Calculated properties

compound, space group, theory, magnetic moment [μB/atom]
tetragonal CdBeS2, I-42d, HSE, 0.00
triclinic CuNiV4O12, P-1, r2SCAN+U, 0.00
monoclinic InZr2Te4, P2/m, GGA-PBEsol, 0.00
trigonal ScRu3Al2, P-3m1, r²SCAN, 0.00
tetragonal hafnium germanate, I41/a, GGA-PBEsol, 0.00
cubic Pa3Te, Pm-3m, r²SCAN, 0.00
Ba3Mo2O9, R-3c, HSE, 0.00
monoclinic Sr4Ir3C5, C2/m, r²SCAN, 0.00
tetragonal MgGa2PbAs4, I-42m, r2SCAN+rVV10, 0.00
tetragonal Zn3BeS4, I-42m, HSE, 0.00
CuZn2AlSe4, I-42m, r²SCAN, 0.00
hexagonal SrP, P-62m, r2SCAN+rVV10, 0.00